Calculated properties

Q: What does r²SCAN+U give for GaInNiO₄ in Imma, orthorhombic?
A: The stiffness coefficient c11 is 290 GPa, the stiffness coefficient c12 is 121 GPa, the stiffness coefficient c13 is 145 GPa, the stiffness coefficient c22 is 311 GPa, the stiffness coefficient c23 is 149 GPa and the stiffness coefficient c33 is 275 GPa.

Q: What does r²SCAN+rVV10 give for C₂₈H₃₈Cl₂Cu₂N₂P₂PtS₂ in P1̄, triclinic?
A: The stiffness coefficient c24 is 3.7 GPa, the stiffness coefficient c25 is 2.9 GPa, the stiffness coefficient c26 is 5.9 GPa, the stiffness coefficient c34 is 0.4 GPa, the stiffness coefficient c35 is 1.1 GPa and the stiffness coefficient c36 is 1.6 GPa.